Task: estimate the rev-vdW-DF2 result for CH2CC adsorbed on Si/Ti-terminated Ti5Si3(0001) (remark: the program warned about an electronic state).
Answer: shortest C–Ti bond length between adsorbate and surface 1.96 angstrom, shortest C–Si bond length between adsorbate and surface 2.28 angstrom, longest C-C bond length in the adsorbate 1.40 angstrom and length of the longest C-H bond within the adsorbed species 1.10 angstrom